DFT results

Task: estimate the PBEsol result for Na2TaNbO6 (P4/mmm).
Answer: calculated band gap 1.49 eV

Q: What does HSE06@PBE give for a (010) slab of Zn4Mg2S3Te3 (Cm, #8) (6.2 Å slab)?
A: The electron affinity is 3.12 eV.

Task: estimate the PBE result for a (001) slab of MgSb2 (P2_1/m, #11) (8.4 Å slab).
Answer: work function 3.67 eV

Task: estimate the SevenNet-0 (machine-learned potential) result for Ti3CN2 (P2_1/m, #11).
Answer: bulk modulus 285 GPa